DFT results

Within r2SCANh, Ca2AlVO6 (P21/c) is found to have a computed band gap of 2.75 eV.
CsI$_4$Tl$_3$ (R$\bar{3}$m, #166) was studied in DFT (r2SCAN), where its net magnetic moment μ equals 0.00 μB/atom.
Within HSE06, of the electrons alone, at long wavelengths, perovskite caesium calcium fluoride is found to have a birefringence magnitude of 0.000 and a real part of the refractive index of 1.480.
beta-barium tetraborate was studied in r2SCAN+rVV10, where its ΔH$_f$ equals -2.87 eV atom⁻¹.